DFT results

bare (100) face of TiN, inhibitor layer of 1,3-diisopropylimidazol-2-ylidene (bound by IiPr → C9H15N2* + ½ H2), supercell area of 1.78 nm²
functional: RPBE//r2SCAN+rVV10
remark: r2SCAN+rVV10 missed its lab check on layers' densities and losses; its electronic state is in doubt
θ_sat, until sites run out or further molecules gain over 0.5 eV less than the first: 1.1 molecules per nm²